{"compound": "CuSrO₄", "space_group": "P1̄, #2", "method": "PBEsol", "remark": "without LO-TO splitting", "highest zone-center phonon [cm-1]": 1182}